Simulation summary

At the r2SCAN+rVV10 level, the reaction Si-H* + WF6 → Si-WF5* + HF (ligand exchange on a hydrogen-ended surface) on 4H-SiC(0001) fully terminated by H on the top-layer Si atoms, one per atom (0.98 nm² cell) (remark: on the hexagonally stacked one of this polytype's two terraces) shows a TS bond length of the new H-F bond of 1.01 Å, a TS bond length of the new W-Si bond of 3.35 Å, a TS bond length of the scissile Si-H bond of 2.22 Å and a TS bond length of the scissile W-F bond of 2.18 Å.